We ran r2SCAN molecular dynamics on one impact of a neutral 50 eV Ar atom on adsorbate-free Mo(110) (approach at 55° from perpendicular, extrapolated incoming path passing two first-layer Mo atoms at 1.26 and 1.00 Å, target temperature 0 K, depth increasing inward from the highest host atom) (remark: one trajectory, not a mean) and found that its kinetic energy of the substrate at t = 26 fs is 0.02 eV, its kinetic energy of the substrate at t = 30.4 fs is 0.15 eV, its kinetic energy of the substrate at t = 40.1 fs is 5.91 eV, its kinetic energy of the substrate at t = 45.5 fs is 9.17 eV, its kinetic energy of the substrate at t = 51.7 fs is 16.42 eV and its kinetic energy of the substrate at t = 68.1 fs is 9.42 eV.
We ran r2SCAN molecular dynamics on one impact of a neutral 15 eV Ar atom on monolayer of WS2 (incident along the normal, on a line that passes 0.49 Å from S at the top and 1.42 Å from W 1.6 Å below the top, slab at 0 K, depths below the host's highest atom, negative above it) (remark: one trajectory, not a mean) and found that its kinetic energy of the substrate at t = 578.9 fs is 3.09 eV.
When one impact of a neutral 25 eV Ar atom on monolayer of WSe2 (incident along the normal, aimed at a point 0.1 Å from the highest W atom, on a line that passes 1.84 Å from Se at the top and 1.87 Å from Se at the top, slab at 0 K, depths below the host's highest atom, negative above it) is calculated with r2SCAN molecular dynamics (remark: one trajectory, not a mean), the kinetic energy of the substrate at t = 45.4 fs is 8.64 eV, the kinetic energy of the substrate at t = 63.8 fs is 7.83 eV, the kinetic energy of the substrate at t = 77 fs is 5.91 eV, the kinetic energy of the substrate at t = 89.3 fs is 5.29 eV, the kinetic energy of the substrate at t = 101.4 fs is 5.28 eV and the kinetic energy of the substrate at t = 113.5 fs is 5.39 eV.
When one impact of a neutral 15 eV Ar atom on amorphous SiO2 with fluorine, reconstructed (incident along the normal, aimed at a point 0.1 Å from the highest atom, which is F, on a line that passes 0.10 Å from F 0.8 Å above the top and 1.02 Å from Si 0.4 Å below the top, slab at 0 K, depths below the host's highest atom, negative above it) is calculated with r2SCAN molecular dynamics (remark: the total energy wasn't well conserved; one trajectory, not a mean; a learned potential made the glass), the kinetic energy of the substrate at t = 111.8 fs is 5.61 eV, the kinetic energy of the substrate at t = 153.2 fs is 5.50 eV, the kinetic energy of the substrate at t = 279.1 fs is 3.85 eV, the kinetic energy of the substrate at t = 405.1 fs is 2.91 eV, the kinetic energy of the substrate at t = 573.1 fs is 2.20 eV and the kinetic energy of the substrate at t = 699.1 fs is 1.80 eV.
When one impact of a neutral 50 eV Ar atom on adsorbate-free buckled-dimer Si(100)-p(2×2) surface (normal incidence, impact parameter 1.31 Å to Si (0.7 Å below the top) and 0.90 Å to another Si (1.4 Å below the top), slab at 0 K, depths below the host's highest atom, negative above it) is calculated with r2SCAN molecular dynamics (remark: one trajectory, not a mean), the kinetic energy of the substrate at t = 349.7 fs is 9.61 eV.
We ran r2SCAN molecular dynamics on one impact of a neutral 25 eV He atom on adsorbate-free W(100) (incidence along the surface normal, impact parameter 1.63 Å with respect to first-layer W and 1.06 Å with respect to W at 1.5 Å depth, surface temperature 0 K, depth counted downward from the top host atom) (remark: one trajectory, not a mean) and found that its kinetic energy of the substrate at t = 12.2 fs is 0.05 eV, its kinetic energy of the substrate at t = 14.7 fs is 0.34 eV, its kinetic energy of the substrate at t = 26.1 fs is 1.35 eV, its kinetic energy of the substrate at t = 56.6 fs is 4.12 eV, its kinetic energy of the substrate at t = 114 fs is 4.64 eV and its kinetic energy of the substrate at t = 215 fs is 6.16 eV.
We ran r2SCAN molecular dynamics on one impact of a neutral 50 eV Ar atom on fluorinated monoclinic HfO2(-111) at a coverage of 18.3 F nm⁻² (incident along the normal, aimed at a point 0.1 Å from the middle of the widest gap between the top atoms, on a line that passes 1.73 Å from F 1.0 Å above the top and 1.85 Å from F 0.3 Å above the top, slab at 0 K, depths below the host's highest atom, negative above it) (remark: the total energy wasn't well conserved; one trajectory, not a mean) and found that its kinetic energy of the substrate at t = 530.7 fs is 7.26 eV.
We ran r2SCAN molecular dynamics on one impact of a neutral 75 eV Ar atom on adsorbate-free Ru(0001) (normally incident on a substrate at 0 K, aimed 0.1 Å off the outermost ruthenium atom, along a line 0.10 Å from top-layer ruthenium and 1.48 Å from ruthenium 2.0 Å beneath the top, depths from the outermost substrate atom, negative on the vacuum side) (remark: one trajectory, not a mean) and found that its kinetic energy of the substrate at t = 22.7 fs is 52.06 eV, its kinetic energy of the substrate at t = 29.4 fs is 40.64 eV, its kinetic energy of the substrate at t = 36.4 fs is 34.64 eV, its kinetic energy of the substrate at t = 43.3 fs is 41.72 eV, its kinetic energy of the substrate at t = 50.2 fs is 38.95 eV and its kinetic energy of the substrate at t = 93.8 fs is 15.56 eV.
We ran r2SCAN molecular dynamics on one impact of a neutral 25 eV He atom on rearranged form of amorphous Si3N4 with NH2 and NH (incident along the normal, aimed at a point 0.1 Å from the highest Si atom, on a line that passes 0.60 Å from H 0.7 Å above the top and 0.66 Å from N at the top, slab at 0 K, depths below the host's highest atom, negative above it) (remark: one trajectory, not a mean; a learned potential made the glass) and found that its kinetic energy of the substrate at t = 10.8 fs is 6.22 eV, its kinetic energy of the substrate at t = 13.3 fs is 6.20 eV, its kinetic energy of the substrate at t = 23.3 fs is 6.57 eV, its kinetic energy of the substrate at t = 32.9 fs is 4.71 eV, its kinetic energy of the substrate at t = 44.9 fs is 3.34 eV and its kinetic energy of the substrate at t = 54.5 fs is 4.83 eV.
When one impact of a neutral 50 eV Ar atom on adsorbate-free TiN(100) (normal-incidence trajectory aimed 0.1 Å off the highest atom (N), 0.10 Å from N at the top and 0.10 Å from Ti at depth 2.2 Å below the top, slab at 0 K, depths from the highest host atom, positive downward) is calculated with r2SCAN molecular dynamics (remark: one trajectory, not a mean), the kinetic energy of the substrate at t = 232.3 fs is 12.17 eV and the kinetic energy of the substrate at t = 522.6 fs is 8.65 eV.
We ran r2SCAN molecular dynamics on one impact of a neutral 25 eV Ar atom on Cl/Ge(100)-(2×1) (two Cl per dimer, one on each atom) (normal incidence, impact parameter 0.71 Å to Ge (2.6 Å below the top) and 1.29 Å to another Ge (4.0 Å below the top), slab at 0 K, depths below the host's highest atom, negative above it) (remark: one trajectory, not a mean) and found that its kinetic energy of the substrate at t = 270.4 fs is 6.67 eV and its kinetic energy of the substrate at t = 480.4 fs is 7.02 eV.
When one impact of a neutral 25 eV F atom on freely suspended single-layer graphene (incident along the normal, aimed at a point 0.1 Å from the highest C atom, on a line that passes 0.10 Å from C at the top and 1.36 Å from C at the top, slab at 0 K, depths below the host's highest atom, negative above it) is calculated with r2SCAN molecular dynamics (remark: one trajectory, not a mean), the kinetic energy of the substrate at t = 63.1 fs is 7.80 eV, the kinetic energy of the substrate at t = 103.6 fs is 12.17 eV and the kinetic energy of the substrate at t = 144.6 fs is 14.20 eV.